crystal	space group	functional	remark	result
RbScO2	P63/mmc	r2SCAN meta-GGA	-	highest phonon frequency ω_max 602 1/cm; ω_LO,max at Γ 602 1/cm; average phonon wavenumber 285 1/cm; Debye characteristic temperature from the first moment of the phonon spectrum 547 K; maximum phonon gap 0 1/cm; zero-point energy 53.0 meV per atom
AgGeSbO5	C2/c	r2SCAN meta-GGA	-	highest phonon frequency ω_max 876 1/cm; average phonon wavenumber 365 1/cm; Debye characteristic temperature from the first moment of the phonon spectrum 701 K; maximum phonon gap 135 1/cm; zero-point energy 67.9 meV per atom; specific heat at constant volume at 298 K 0.393 J/g·K
ScGe3	Cmcm	r2SCAN meta-GGA	-	highest phonon frequency ω_max 261 1/cm; average phonon wavenumber 162 1/cm; Debye characteristic temperature from the first moment of the phonon spectrum 310 K; maximum phonon gap 0 1/cm; zero-point energy 30.1 meV per atom; specific heat at constant volume at 298 K 0.359 J/g·K
K2Pd3Se4	Fddd	r2SCAN+rVV10	-	highest phonon frequency ω_max 257 1/cm; average phonon wavenumber 134 1/cm; Debye characteristic temperature from the first moment of the phonon spectrum 258 K; maximum phonon gap 16 1/cm; zero-point energy 25.0 meV per atom; specific heat at constant volume at 298 K 0.302 J/g·K
Ba2Nb2O7	C2/m	r2SCAN meta-GGA	-	highest phonon frequency ω_max 904 1/cm; ω_LO,max at Γ 904 1/cm; average phonon wavenumber 315 1/cm; Debye characteristic temperature from the first moment of the phonon spectrum 605 K; maximum phonon gap 300 1/cm; zero-point energy 58.7 meV per atom
Fe6GaGe	P4/mmm	r2SCAN meta-GGA	-	highest phonon frequency ω_max 314 1/cm; average phonon wavenumber 204 1/cm; Debye characteristic temperature from the first moment of the phonon spectrum 392 K; maximum phonon gap 0 1/cm; zero-point energy 38.0 meV per atom; specific heat at constant volume at 298 K 0.384 J/g·K
potassium yttrium polyphosphate	C2/c	r2SCAN meta-GGA	-	highest phonon frequency ω_max 1356 1/cm; average phonon wavenumber 511 1/cm; Debye characteristic temperature from the first moment of the phonon spectrum 980 K; maximum phonon gap 99 1/cm; zero-point energy 95.0 meV per atom; specific heat at constant volume at 298 K 0.648 J/g·K
Cu2HgSnTe2S2	C2	r2SCAN+rVV10	may be too low, without LO-TO splitting	highest phonon frequency ω_max 321 1/cm
MnRhSe2	Pmm2	r2SCAN+rVV10	-	highest phonon frequency ω_max 281 1/cm
PbTm2S4	Pnma	r2SCAN meta-GGA	-	highest phonon frequency ω_max 344 1/cm; ω_LO,max at Γ 344 1/cm; average phonon wavenumber 164 1/cm; Debye characteristic temperature from the first moment of the phonon spectrum 315 K; maximum phonon gap 0 1/cm; zero-point energy 30.5 meV per atom
SrHPO3·H2O	P21/c	r2SCAN+rVV10	-	highest phonon frequency ω_max 3448 1/cm; ω_LO,max at Γ 3448 1/cm; average phonon wavenumber 814 1/cm; Debye characteristic temperature from the first moment of the phonon spectrum 1561 K; maximum phonon gap 845 1/cm; zero-point energy 151.4 meV per atom
Zr2Pt2GaBi	I-42d	r2SCAN meta-GGA	-	highest phonon frequency ω_max 232 1/cm; ω_LO,max at Γ 232 1/cm; average phonon wavenumber 143 1/cm; Debye characteristic temperature from the first moment of the phonon spectrum 275 K; maximum phonon gap 0 1/cm; zero-point energy 26.7 meV per atom
CaCrTi(PO4)3	R3c	r2SCAN+U	-	highest phonon frequency ω_max 1256 1/cm; ω_LO,max at Γ 1256 1/cm; average phonon wavenumber 495 1/cm; Debye characteristic temperature from the first moment of the phonon spectrum 950 K; maximum phonon gap 233 1/cm; zero-point energy 92.1 meV per atom
scheelite-type UGeO4	-	r2SCAN+U	-	highest phonon frequency ω_max 793 1/cm; ω_LO,max at Γ 791 1/cm; average phonon wavenumber 363 1/cm; Debye characteristic temperature from the first moment of the phonon spectrum 696 K; maximum phonon gap 88 1/cm; zero-point energy 67.5 meV per atom
Mg3HgO4	Cmmm	r2SCAN meta-GGA	-	highest phonon frequency ω_max 639 1/cm; ω_LO,max at Γ 639 1/cm; average phonon wavenumber 307 1/cm; Debye characteristic temperature from the first moment of the phonon spectrum 589 K; maximum phonon gap 0 1/cm; zero-point energy 57.1 meV per atom
GaCr3VTe8	R3m	r2SCAN+rVV10	may be too low, without LO-TO splitting	highest phonon frequency ω_max 241 1/cm